Simulation summary

KNaCu6S4 (P-3m1)
functional: r²SCAN+rVV10
magnetic moment per atom: 0.00 Bohr magnetons per atom

La2Ba3Ge2Se4 (R-3m)
functional: DFT (PBEsol)
magnetic moment per atom: 0.00 Bohr magnetons per atom

Ga2CuLi (Fm-3m)
functional: r²SCAN+rVV10
magnetic moment per atom: 0.00 Bohr magnetons per atom

NbCuLi2Se2S2 (Cmm2)
functional: r2SCAN meta-GGA
magnetic moment per atom: 0.00 Bohr magnetons per atom

Ti5Li2N6 (R-3m)
functional: DFT (PBEsol)
magnetic moment per atom: 0.00 Bohr magnetons per atom

HfFe6Sn6 (P6/mmm)
functional: r2SCAN meta-GGA
magnetic moment per atom: 0.00 Bohr magnetons per atom

CdCs2GeTe4 (C2/c)
functional: r²SCAN+rVV10
magnetic moment per atom: 0.00 Bohr magnetons per atom

Ga3Ge3RuSi2AsO8 (R3)
functional: r2SCAN meta-GGA
magnetic moment per atom: 0.00 Bohr magnetons per atom

InPt2K (I-42d)
functional: r²SCAN+rVV10
magnetic moment per atom: 0.00 Bohr magnetons per atom

Cu6HfWTe8 (F-43m)
functional: HSE06 hybrid DFT
magnetic moment per atom: 0.00 Bohr magnetons per atom

RuFe2Te3Se3 (P212121)
functional: r²SCAN+rVV10
magnetic moment per atom: 0.00 Bohr magnetons per atom

LiHf2N3 (Immm)
functional: r2SCAN meta-GGA
magnetic moment per atom: 0.00 Bohr magnetons per atom